DFT results

SnPtS4 in C2/m
functional: vdW-DF2
hole mass (harmonic mean over directions): 0.557 m_e

Cd3SbCl3 in Pm
functional: MS-PBEl
hole mass (harmonic mean over directions): 0.244 m_e

MgWN2 in P63/mmc
functional: DFT-LDA
hole mass (harmonic mean over directions): 0.366 m_e

Cs2BaCd2S4 in C2/m
functional: TASK
remark: doubtful
hole mass (harmonic mean over directions): 1.625 m_e

Ag2ZnGa2S5 in Cm, -0.5% biaxial strain in the (001) plane
functional: r2SCAN meta-GGA
hole mass (harmonic mean over directions): 0.823 m_e
energy relative to the unstrained cell: 0.330 meV/atom
mean in-plane stress, positive in tension: -0.442 GPa

α-strontium metasilicate in C2/c, +2.4% [010] uniaxial strain
functional: r2SCAN meta-GGA
remark: doubtful
hole mass (harmonic mean over directions): 4.795 m_e

La2PbI2 in R-3m, (001) biaxial strain, ε∥ = +1%, ε⊥ = 0
functional: PBEsol+D3(BJ)
hole mass (harmonic mean over directions): 0.581 m_e

KTaO3 in Pm-3m, -2% biaxial strain in the (110) plane
functional: DFT-LDA
remark: doubtful
hole mass (harmonic mean over directions): 1.387 m_e